Calculated properties

Cu<sub>2</sub>LaGeSi in I4mm by r²SCAN => absorption cross section per particle volume (C<sub>abs</sub>/V) for a small sphere immersed in water, 400 to 700 nm 15 μm²/μm³, absorption cross section per particle volume (C<sub>abs</sub>/V) for a small sphere immersed in water, 700 to 1350 nm 6.8 μm²/μm³
Ca5Bi in Cmmm by r²SCAN => absorption cross section per particle volume (C<sub>abs</sub>/V) for a small sphere immersed in water, 400 to 700 nm 28 μm²/μm³, absorption cross section per particle volume (C<sub>abs</sub>/V) for a small sphere immersed in water, 700 to 1350 nm 8.1 μm²/μm³
intermetallic Ti<sub>5</sub>RuPd<sub>4</sub> in P4/mmm by r²SCAN => absorption cross section per particle volume (C<sub>abs</sub>/V) for a small sphere immersed in water, 400 to 700 nm 15 μm²/μm³, absorption cross section per particle volume (C<sub>abs</sub>/V) for a small sphere immersed in water, 700 to 1350 nm 6.3 μm²/μm³
intermetallic Sr<sub>4</sub>Pd<sub>2</sub>Bi<sub>5</sub> in P2/m by r2SCAN+rVV10 => absorption cross section per particle volume (C<sub>abs</sub>/V) for a small sphere immersed in water, 400 to 700 nm 15 μm²/μm³, absorption cross section per particle volume (C<sub>abs</sub>/V) for a small sphere immersed in water, 700 to 1350 nm 5.7 μm²/μm³
PdPt<sub>3</sub>Ge<sub>4</sub> (palladium platinum germanide) in Pm by r²SCAN => absorption cross section per particle volume (C<sub>abs</sub>/V) for a small sphere immersed in water, 400 to 700 nm 12 μm²/μm³, absorption cross section per particle volume (C<sub>abs</sub>/V) for a small sphere immersed in water, 700 to 1350 nm 5.8 μm²/μm³
ordered Hf<sub>0.5</sub>Zr<sub>0.5</sub>Pt<sub>3</sub> in P6<sub>3</sub>/mmc by r²SCAN => absorption cross section per particle volume (C<sub>abs</sub>/V) for a small sphere immersed in water, 400 to 700 nm 7.2 μm²/μm³, absorption cross section per particle volume (C<sub>abs</sub>/V) for a small sphere immersed in water, 700 to 1350 nm 2.3 μm²/μm³
intermetallic Hf<sub>2</sub>AuAl in Amm2 by r²SCAN => absorption cross section per particle volume (C<sub>abs</sub>/V) for a small sphere immersed in water, 400 to 700 nm 18 μm²/μm³, absorption cross section per particle volume (C<sub>abs</sub>/V) for a small sphere immersed in water, 700 to 1350 nm 6.3 μm²/μm³
Ca2IrZn3 in R-3m by r²SCAN => absorption cross section per particle volume (C<sub>abs</sub>/V) for a small sphere immersed in water, 400 to 700 nm 22 μm²/μm³, absorption cross section per particle volume (C<sub>abs</sub>/V) for a small sphere immersed in water, 700 to 1350 nm 6.0 μm²/μm³